DFT results

Q: What does B2GP-PLYP-D3(BJ)//ωB97X-D3(BJ) give for the electron-attachment-induced cleavage of vapor-phase TeOCl into neutral TeO and the atomic chlorine anion (remark: not checked against measurements)?
A: The thermochemical threshold energy at 0 K is -1.11 eV.

Task: estimate the CCSD(T)//ωB97X-D3(BJ) result for the gas-phase dissociative ionization e⁻ + tBuCOOH → (CH3)2CC(O)OH⁺ (rearranged) + CH3 + 2 e⁻ (parent molecule: pivalic acid).
Answer: thermochemical threshold energy at 0 K 10.47 eV

Q: What does PBE0-D3(BJ)//ωB97X-D3(BJ) give for the gas-phase dissociative electron attachment e⁻ + As(OEt) → As + OEt⁻ (remark: not checked against measurements)?
A: The thermochemical threshold energy at 0 K is 1.16 eV.

Task: estimate the PBE0-D3(BJ)//ωB97X-D3(BJ) result for the gas-phase dissociative ionization e⁻ + AlMe(acac) → AlMe⁺ + acac + 2 e⁻ (acac: acetylacetonato) (remark: not checked against measurements).
Answer: thermochemical threshold energy at 0 K 11.75 eV

Task: estimate the CCSD(T)//ωB97X-D3(BJ) result for the gas-phase dissociative electron attachment e⁻ + TeMe(SMe) → TeMe + SMe⁻ (remark: not checked against measurements).
Answer: thermochemical threshold energy at 0 K 0.31 eV

Q: What does CCSD(T)//ωB97X-D3(BJ) give for the gas-phase dissociative ionization e⁻ + AlMe(O2CH) → AlMe + O2CH⁺ (rearranged) + 2 e⁻ (remark: not checked against measurements)?
A: The thermochemical threshold energy at 0 K is 11.72 eV.

Q: What does CCSD(T)//ωB97X-D3(BJ) give for Cl-atom loss on electron ionization of gaseous HfF₂Cl (products: HfF₂⁺ + Cl + 2 e⁻) (remark: not checked against measurements)?
A: The thermochemical threshold energy at 0 K is 12.77 eV.

Q: What does r2SCAN-D4//ωB97X-D3(BJ) give for the gas-phase dissociative ionization e⁻ + AlHPh → AlPh + H⁺ + 2 e⁻ (remark: not checked against measurements)?
A: The thermochemical threshold energy at 0 K is 15.82 eV.